Calculated properties

| compound | symmetry | case | method | remark | result |
|---|---|---|---|---|---|
| HfO2 | P42/nmc | (100) surface, 5.3 Å film | vdW-DF-cx | - | ionization potential (IP) 4.52 eV |
| LuZrSb | I4/mmm | (100) face, film thickness 8.5 Å | r²SCAN | - | N(E) within ~0.2 eV of E_F 1.077 states/eV per atom |
| SnPtS4 | C2/m | two-dimensional structure, 2L | HSE06@PBE | - | calculated lowest direct bandgap 2.013 eV |
| InAlN2 | I-42d | Pb substituting for In, 1 in 8 | GGA-PBE | doubtful | total magnetic moment per cell 0.372 μ_B; largest atomic spin magnetic moment 0.054 μ_B |